Calculated properties

Within DFT (r2SCAN), TaPO5 [P4/nmm] (under an applied pressure of 10 GPa) is found to have a volume strain ε_V of -5.496 %.
Hf2TiSe4S2 [C2/m] was studied in r²SCAN+D3(BJ), where its direction-averaged hole mass m_h (harmonic mean) equals 0.239 m0 and its highest Gamma-point phonon wavenumber of the calculated cell equals 322.6 cm^-1.
ordered In0.75Al0.25P0.625As0.375 [Cm] was studied in DFT (r2SCAN), where its electron band mass equals 0.09 m0.
Within DFT-PBEsol, B1 magnesium oxide (sheared by +1.5% between the [001] and [110] axes) is found to have a total (electronic + ionic) dielectric constant of 10.4. When unstrained MgO (Fm-3m) is measured, the static permittivity is 9.7 (298 K).
Li2AgSn [F-43m] was studied in DFT-PBEsol, where its ΔH_f equals -0.41 eV per atom.
Within PET-OMAD-S (machine-learned potential), La2SSeH2 [P-3m1] is found to have a V/N of 18.2 Å3/atom.
Within MACE-MPA-0 (machine-learned potential), alpha-ThSi2-type lanthanum disilicide is found to have a ΔH_f of -0.68 eV per atom. As measured, LaSi2 (I41/amd) has a formation enthalpy of -0.633 eV/atom (298 K).
Within DFT-PBEsol, KLaGe2O6 [Imm2] (remark: doubtful) is found to have a direction-averaged hole mass m_h (harmonic mean) of 1.205 m0.
RbCdYBr5Cl [P1] (-1% uniaxial strain along [001]) was studied in r²SCAN+D3(BJ), where its average electronic part of the relative permittivity equals 2.884 and its n_∞ (orientational average) equals 1.698.
LaScNi2Ga2 [P-3m1] was studied in DFT (r2SCAN), where its ΔH_f equals -0.63 eV per atom.
Mg2PtCu [Fm-3m] was studied in DFT-PBEsol, where its minimum optical phonon frequency ω_min at the Γ point (imaginary modes negative) equals 96.50 cm^-1, its dimensionless electron–phonon coupling λ_el-ph equals 0.315 and its mean free path of electrons at 300 K equals 16.53 nm.
CuAgGa2Br8 [C2] (under an applied pressure of 6 GPa) was studied in r²SCAN+D3(BJ), where its V/N equals 24.1 Å3/atom.